First-principles data

According to PBEsol on r²SCAN+rVV10 geometries, a shorted capacitor of polar (Pca21) Hf0.5Zr0.5O2 (001) between V(110) electrodes (8 cation planes thick, ordered alloy, bcc V strained to fit the film, abrupt single-domain model, polarization counted from cubic fluorite, polarized from bottom to top, with one O moved from the film's outermost layer into the electrode at the top interface, one per 79 Å², neutral cell) (remark: the same calculation in r2SCAN+rVV10 missed its lab check) has an energy to move that O into the electrode of 0.28 eV.